Computed values

RS-DDH predicts that a neutral As vacancy defect (site 4 of 5) in InGaAl3As5 [Cm] (periodic cell with 30 atoms) has a calculated gap between filled and empty levels of 0.000 eV.